Calculated properties

Al5Re3 (Cmmm) / optB88-vdW / DOS within ~0.4 eV of EF: 0.759 states/eV per atom